Compound	Space group	Functional	Magnetic moment [μB/atom]
ZnMg8N6	C222	HSE	0.00
C2H6N4S2	C2/c	r2SCAN+rVV10	0.00
SnTl6Br8	Fm-3m	r2SCAN+rVV10	0.00
Cu2EuLiP2	P-3m1	r²SCAN	0.00